DFT results

Task: estimate the r2SCAN ΔSCF on HSE06 geometries result for the mean line of the regular O atoms inside the amorphous HfO2 in a stack of HfO2 on GaAs(110) (remark: one small model of the interface).
Answer: core-level O 1s binding energy (from the valence band maximum of GaAs, calibrated to one measured line) 530.95 eV

Task: estimate the r2SCAN ΔSCF on r2SCAN+rVV10 geometries result for a surface O atom (bonded to Si, and to Hf of the adsorbate; 0.3 Å below the adsorbate-free surface's top heavy atom) beside the adsorbed product of the step O-Hf(OMe)3* + H2S → O-Hf(OMe)2(SH)* + MeOH (earlier: Hf(OMe)4 monomer binds at O-H and loses OMe as MeOH) on α-cristobalite SiO2(101) with 4.9 single silanols per nm² (coverage 0.61 per nm²) (remark: its lab check passed, but had no case like this; the product may have lower forms).
Answer: core-level O 1s binding energy (from the vacuum level of the adsorbate-free surface, calibrated to one measured line) 536.82 eV, core-level O 1s binding-energy shift (relative to the substrate's own line) -1.16 eV, initial-state part of the O 1s shift (relative to the substrate's own line) -0.56 eV and final-state (screening) part of the O 1s shift (relative to the substrate's own line) -0.60 eV

Task: estimate the PBEsol ΔSCF on r2SCAN+rVV10 geometries result for a surface O atom (bonded to Ir, and to C of the adsorbate; 0.8 Å above the adsorbate-free surface's top heavy atom) beside intact adsorbed hexafluorobutadiene on p(2×2)-O/Ir(111) (0.25 ML, fcc hollow) (coverage 0.98 per nm²) (remark: its lab check passed, but had no case like this; at best metastable, as a reacted form is lower; a bond of the surface opens).
Answer: core-level O 1s binding energy (from the Fermi level, calibrated to one measured line) 530.75 eV

Task: estimate the HSE06 ΔSCF on r2SCAN+rVV10 geometries result for a surface O atom (bonded to H and Al, and to Hf of the adsorbate; donating an H bond to O; level with the adsorbate-free surface's top heavy atom) beside the adsorbed product of the step O-H* + HfCl4 → O-HfCl3* + HCl on AlN(10-10) fully covered with Al-OH and N-H groups (one OH per top Al, one H per top N) (coverage 1.08 per nm²) (remark: its lab check passed, but had no case like this; the surface is metastable, as it has a lower form; the product may have lower forms).
Answer: core-level O 1s binding energy (from the vacuum level of the adsorbate-free surface, calibrated to one measured line) 537.12 eV

Task: estimate the PBEsol ΔSCF on r2SCAN+rVV10 geometries result for a surface O atom (bonded to H and 2 Al, and to Ge of the adsorbate; donating 2 H bonds to O; 0.1 Å above the adsorbate-free surface's top heavy atom) beside intact adsorbed GeCl2 on hydroxyl-terminated α-Al2O3(0001) at a bridging OH coverage of 15.3 nm⁻² (coverage 0.73 per nm²) (remark: its lab check passed, but had no case like this).
Answer: core-level O 1s binding energy (from the vacuum level of the adsorbate-free surface, calibrated to one measured line) 536.15 eV and core-level O 1s binding-energy shift (relative to the substrate's own line) 1.81 eV

Task: estimate the PBEsol ΔSCF on r2SCAN+rVV10 geometries result for an O atom (bonded to O, and to 2 Rh of the surface) of intact adsorbed O2 on pristine rhodium (111) substrate (coverage 1.01 per nm²).
Answer: core-level O 1s binding energy (from the Fermi level, calibrated to one measured line) 531.55 eV

Q: What does PBEsol ΔSCF on r2SCAN+rVV10 geometries give for an O atom (bonded to C, and to Ru of the surface) of intact adsorbed EtCOOH on bare Ru(0001) (coverage 0.99 per nm²) (remark: its lab check passed, but had no case like this)?
A: The core-level O 1s binding energy (from the Fermi level, calibrated to one measured line) is 532.27 eV.

Task: estimate the PBEsol ΔSCF on HSE06 geometries result for the mean line of the regular O atoms inside the amorphous SiO2 in a stack of SiO2 on Ge(001) (remark: one small model of the interface).
Answer: core-level O 1s binding energy (from the valence band maximum of Ge, calibrated to one measured line) 532.53 eV